Simulation summary

We ran revPBE on the (010) PdPtSi2 surface (space group Pmc2_1) (6.1-Å-thick slab) and found that its density of states within about 0.2 eV of the Fermi energy is 0.471 states/eV per atom. When a sheet of PtTe (space group R-3m) (4 layers) is calculated with rev-vdW-DF2, the density of states within about 0.2 eV of the Fermi energy is 0.502 states/eV per atom. When the (11-20) V2CP MAX phase surface (6.1-Å-thick slab) is calculated with WC, the density of states within about 0.2 eV of the Fermi energy is 0.824 states/eV per atom. We ran r²SCAN on the (100) ZnPdSc surface (space group Cmcm) (6.4-Å-thick slab) and found that its density of states within about 0.2 eV of the Fermi energy is 0.730 states/eV per atom. When the (010) RbCs2 surface (space group Fmmm) (18.9-Å-thick slab) is calculated with GGA-PBE, the density of states within about 0.2 eV of the Fermi energy is 1.133 states/eV per atom. We ran r²SCAN+rVV10+SOC on a (010) film of PtAuSn8 (about 12 Å thick (on the ordered crystal's own axes), with Ge for the outermost Sn) (remark: doubtful) and found that its density of states within about 0.2 eV of the Fermi energy is 0.321 states/eV per atom. We ran GGA-PBEsol on the (010) surface of HfTa3 (space group Cmmm) (7.1 Å film) and found that its density of states within about 0.2 eV of the Fermi energy is 1.564 states/eV per atom. When the (100) surface of PdNiSi2 (space group Pmn21) (10.2 Å film) is calculated with GGA-PBE, the density of states within about 0.2 eV of the Fermi energy is 0.378 states/eV per atom. When a film with its surfaces parallel to the (0001) planes of AuMg3 (approximately 8 Å thick, with Al on the outermost Mg sites) is calculated with GGA-PBE, the density of states within about 0.2 eV of the Fermi energy is 0.308 states/eV per atom. We ran PBE+rVV10L on the (001) AgTi2 surface (space group I4/mmm) (17.8-Å-thick slab) and found that its density of states within about 0.2 eV of the Fermi energy is 1.273 states/eV per atom. We ran GGA-PBEsol on the (001) WCoP surface (space group Pnma) (13.5-Å-thick slab) and found that its density of states within about 0.2 eV of the Fermi energy is 0.685 states/eV per atom. We ran r²SCAN on the (110) Zn2CuNi surface (space group Pmmm) (8.4-Å-thick slab) (remark: doubtful) and found that its density of states within about 0.2 eV of the Fermi energy is 0.390 states/eV per atom.